Computed values

O-terminated TiN(111) with 1 ML O on the sites of the next N layer and H on 1/3 of the O atoms, Hf(NO3)4 adsorbed, slab cell with a surface area of 0.93 nm² by r2SCAN+rVV10 (remark: includes a rearrangement of the surface) → shortest O–Ti distance between the molecule and the surface (O in the molecule, Ti in the surface) 1.90 angstrom, shortest N–Ti distance between the molecule and the surface (N in the molecule, Ti in the surface) 2.03 angstrom, shortest O–H distance between the molecule and the surface (O in the molecule, H in the surface) 1.66 angstrom, largest N-O bond stretch on adsorption 16 %, adsorbate net charge from Bader analysis -1.22 e
clean C54-TiSi₂(001) surface, MoO2Br2 adsorbed, slab cell with a surface area of 1.57 nm² by r2SCAN+rVV10 (remark: includes a rearrangement of the surface; the slab has a lower form) → shortest O–Ti distance between the molecule and the surface (O in the molecule, Ti in the surface) 1.84 angstrom, shortest Mo–Si distance between the molecule and the surface (Mo in the molecule, Si in the surface) 2.46 angstrom, shortest Br–Ti distance between the molecule and the surface (Br in the molecule, Ti in the surface) 2.77 angstrom, largest Mo-O bond stretch on adsorption 15 %, adsorbate net charge from Bader analysis -2.08 e